## Ga<sub>4</sub>Mn in Im-3m, No. 229
GGA-PBE results
volume: 17.7 Å³ per atom

## MoN<sub>2</sub>W in P3m1, No. 156, (0001) in-plane biaxial strain of -1%
SevenNet-0 (machine-learned potential) results
volume: 10.2 Å³ per atom